Simulation summary

HSE06+D3(BJ) predicts that monoclinic Hf2Zr2Se5Te3 [#6] has an average volume per atom of 25.6 Å3/atom.